r²SCAN gives Bi₂PbTeO₈ (Cmmm, no. 65) an energy above the convex hull of 94 meV/atom, an atomization energy per atom of 3.79 eV per atom, a ρ_calc of 8.23 g/cm³ and a spin-orbit-corrected formation energy per atom of -0.980 eV per atom.
r²SCAN gives TiNb2Ge (Cmcm) a resistivity–mean free path product along the worst axis of 25.6 ×10⁻¹⁶ Ω m².
r²SCAN gives Na₃Mn₂USe₆ (sodium manganese uranium selenide) (C2/m, no. 12) a centre of gravity of the occupied Se 4p states with respect to the top of the valence band of -2.62 eV.
r²SCAN gives Y₂NiIr₃ intermetallic (R3̄m, no. 166) a L* of 81, an a* of 1, a CIE b* of 0.00 and a chroma in the CIE L*a*b* colour space of 1.
r2SCAN+U shifted to the HSE06 gap predicts that LiY₂MoO₆ (lithium yttrium molybdenum oxide) (P2₁/c, no. 14) has a RI (long-wavelength limit) of 2.21, an optical permittivity ε_opt of 4.88, an optical constant n at 589 nm of 2.36, a double refraction at long wavelengths of 0.119, an optical birefringence at 589 nm of 0.309 and a photon energy at which the direct absorption coefficient reaches 1 μm⁻¹ of 1.86 eV.
r²SCAN predicts that SrAuScS₃ (strontium gold scandium sulfide) (P2₁/m, no. 11) has an elastic constant C11 of 88.8 GPa, an elastic constant C12 of 40.2 GPa, an elastic constant C13 of 37.2 GPa, an elastic constant C22 of 132 GPa, an elastic constant C23 of 31.4 GPa and an elastic constant C33 of 76.1 GPa.
r2SCAN+rVV10 gives NaGeAsSe3 (P21/m) a hole effective mass along the b axis of 0.36 mₑ, a mh at 6° to the (001) plane normal of 0.45 mₑ and a mh at 6° to [100] of 4.6 mₑ.
HSE06 gives PtTi6N4 (Cmcm) a theoretical Eg (with SOC) of 0.00 eV.
r²SCAN predicts that Y2AlF9 (P-3m1) has a pressure coefficient of the band gap dE_g/dP of 32.0 meV/GPa, a theoretical hydrostatic deformation potential of the gap (dE_g/dlnV) of -2.91 eV, a theoretical dE_g^dir/d ln V of -3.69 eV and an incompressibility K of 91.0 GPa.
HSE06 gives FeMnSi₂O₆ (C2/c, no. 15) a size of the largest magnetic moment inside any manganese atomic sphere of 4.24 μ_B and a size of the largest magnetic moment inside any iron atomic sphere of 3.33 μ_B.
r2SCAN+rVV10 gives NpSn₂F₈ (neptunium tin fluoride) (C2/m, no. 12) a magnetic moment per atom of 0.27 μB per atom.
r2SCAN+U gives NpNaP₂O₇ (C2, no. 5) a magnetic polarization J of 0.30 T.
r2SCAN+rVV10 predicts that La₂RhSe (lanthanum rhodium selenide) (R3̄m, no. 166) has an occupation n_5d per La atom of 1.9, a centroid of the occupied La 5d PDOS (EF = 0) of -2.66 eV, an occupation n_4f per La atom of 0.2, a centroid of the occupied La 4f PDOS (EF = 0) of -2.21 eV, an occupation n_4d per Rh atom of 8.4 and a centroid of the occupied Rh 4d PDOS (EF = 0) of -2.44 eV.
r²SCAN gives Ti₈Sb (titanium antimonide) (I4/mmm, no. 139) a Fermi-level DOS projected onto Ti 3d orbitals (per eV per Ti atom) of 1.08, a Fermi-level DOS projected onto Sb 5s orbitals (per eV per Sb atom) of 0.049 and a Fermi-level DOS projected onto Sb 5p orbitals (per eV per Sb atom) of 0.25.
r²SCAN gives VRuRhAl intermetallic (F4̄3m, no. 216) an on-site magnetic moment m_V of 0.94 μ_B, an on-site magnetic moment m_Ru of -0.12 μ_B and an on-site magnetic moment m_Rh of 0.11 μ_B.
r2SCAN+U gives Ra4CaU3O12 (C2/m) an average volume per atom of 17.5 Å³/atom.
r²SCAN predicts that Li₄Th₃Si₄ (lithium thorium silicide) (Immm, no. 71) has an average volume per atom of 19.6 Å³/atom.
r²SCAN predicts that Ag₄Au₃Sn₂ intermetallic (C2/m, no. 12) has a NN Ag–Ag separation of 2.91 Å, a first-neighbor distance r(Ag–Au) of 2.92 Å and a first-neighbor distance r(Au–Sn) of 2.92 Å.
r²SCAN gives Fe3Ni (Fm-3m) a plasma frequency ωp of 6.72 eV, a r.m.s. Fermi speed of 5.27 ×10⁵ m/s, a ρλ of 8.56 ×10⁻¹⁶ Ω m² and a charge-current spin polarization Pj of 80 %.
r²SCAN gives Sc4ZrP5 (Immm) a volume-normalized absorption cross section of a small nanosphere in water (400–700 nm) of 12 μm²/μm³ and a volume-normalized absorption cross section of a small nanosphere in water (700–1350 nm) of 7.5 μm²/μm³.
r2SCAN+rVV10 predicts that C₁₁H₆O₄ (P1̄, no. 2) has an elastic constant C45 of 1.7 GPa, an elastic constant C46 of -1.0 GPa and an elastic constant C56 of -3.2 GPa.
r²SCAN gives Mg₁₈Al₁₁ intermetallic (Cm, no. 8) an elastic constant C11 of 101 GPa, an elastic constant C12 of 26.9 GPa, an elastic constant C13 of 29.2 GPa, an elastic constant C22 of 85.5 GPa, an elastic constant C23 of 46.4 GPa and an elastic constant C33 of 82.6 GPa.
r²SCAN gives Hf₄AuSi₄ (hafnium gold silicide) (C2/m, no. 12) an intensity reflection coefficient at 450 nm of 47 %, an intensity reflection coefficient at 550 nm of 48 %, an intensity reflection coefficient at 633 nm of 50 % and an intensity reflection coefficient at 650 nm of 51 %.
HSE06 gives AcGeIrO₆ (P3̄1c, no. 163) a size of the largest magnetic moment inside any iridium atomic sphere of 0.91 μ_B and a size of the largest magnetic moment inside any oxygen atomic sphere of 0.10 μ_B.
r2SCAN+rVV10 shifted to the HSE06 gap predicts that ZnC₄N₂S₄O₈F₁₂ (zinc bis(trifluoromethanesulfonyl)imide) (P2₁/c, no. 14) has a RI (long-wavelength limit) of 1.57, an optical permittivity ε_opt of 2.47, an optical constant n at 589 nm of 1.58, a double refraction at long wavelengths of 0.049, an optical birefringence at 589 nm of 0.050 and an Abbe coefficient of 69.
r²SCAN gives La8Ge5Te (I-4) an elastic constant C11 of 92.5 GPa, an elastic constant C12 of 24.6 GPa, an elastic constant C13 of 30.5 GPa, an elastic constant C33 of 97.7 GPa, an elastic constant C44 of 24.6 GPa and an elastic constant C66 of 21.9 GPa.
r2SCAN+rVV10 gives Ba2InTaS6 (P21/c) a mean Ba Bader volume of 25.6 Å^3, a mean In Bader volume of 14.7 Å^3, a mean Ta Bader volume of 12.0 Å^3 and a mean S Bader volume of 27.3 Å^3.
r²SCAN predicts that NiRu3P8 (P2/m) has a L* of 72, an a* of -1, a CIE b* of -2 and a chroma in the CIE L*a*b* colour space of 3.
r²SCAN gives kieserite-type MgSeO4·H2O (C2/c) an effective mass of holes at an angle of 3° to [101̄] of 3.0 mₑ, a hole effective mass along the b axis of 4.5 mₑ and an effective mass of holes at an angle of 3° to [101] of 6.2 mₑ.
r²SCAN predicts that Sc₅CoCu₄ intermetallic (P4/mmm, no. 123) has a largest on-site spin moment (sphere-integrated) of 1.33 μ_B.
r²SCAN predicts that ThCa₂Si₈O₂₀ (I422, no. 97) has a theoretical Eg (direct) of 5.62 eV and a theoretical Eg (with SOC) of 5.61 eV.
r2SCAN shifted to the HSE06 gap predicts that Cs₂TeO₂F₄ (C2/m, no. 12) has a RI (long-wavelength limit) of 1.59, an optical permittivity ε_opt of 2.51, an optical constant n at 589 nm of 1.60, a double refraction at long wavelengths of 0.095, an optical birefringence at 589 nm of 0.101 and an Abbe coefficient of 59.